PBEsol run on H-saturated Ge(100)-2×1 (two H per dimer, one on each Ge), band of the symmetric Hf-N stretch of N bonded to two C and Hf (mixed with the rock of CH3 bonded to N; one mode per cell) at the reacting site after the step Ge-H* + Hf(NMe2)4 → Ge-Hf(NMe2)3* + HNMe2, 1.3 nm² cell (remark: the product may have lower forms) finished: vibrational frequency in the harmonic approximation = 524 cm^-1